Simulation summary

X1-lanthanum oxyorthosilicate, Br at the O position (site 4 of 5), 1 in 40
functional: HSE06
a-axis length: 9.479 Å
unit-cell parameter b: 7.501 Å
lattice constant c: 7.115 Å
average distance from the dopant atom to the nearest neighboring atom: 2.278 Å
ΔV_atom/V_atom: 1.740 %

SrLa2InN (P2/m), Ga substituting for In, 1 in 6
functional: r2SCAN
a-axis length: 5.126 Å
unit-cell parameter b: 5.126 Å
lattice constant c: 5.236 Å
average of the 12 shortest interatomic distances from the doping site: 3.627 Å
ΔV_atom/V_atom: -0.719 %